ZnInAlO4 in R3m, (11-20) surface, 8.2 Å film by r²SCAN => CBM depth below vacuum 3.97 eV
LiGaTe2, (11-20)-oriented film, ca. 11 Å thick, in the ordered crystal's own setting, outermost Te sites occupied by Se by HSEsol => CBM depth below vacuum 4.34 eV
Cd3SSeTe(010) surface in Imm2, 8.9 Å thick layer by PBEsol => CBM depth below vacuum 4.37 eV
delta-GaSe in P63mc, sheet, 3 layers by r2SCAN+D3(BJ) => CBM depth below vacuum 3.82 eV; vs experiment: GaSe (phase not stated): electron affinity = 3.35 eV
MgO, (10-10) film, about 12 Å thick by PBEsol => CBM depth below vacuum 2.19 eV
GaInAsSb in P3m1, (11-20) surface, 8.7 Å film by HSE06 => CBM depth below vacuum 3.72 eV
Sr2ZrTiO6(100) surface in I4/m, 11.2 Å thick layer by r²SCAN => CBM depth below vacuum 2.93 eV
AlN(110) surface in F-43m, 6.2 Å thick layer by RPBE => CBM depth below vacuum 3.21 eV; vs experiment: AlN (phase not stated): electron affinity = 1.9 eV (clean surface, approximate)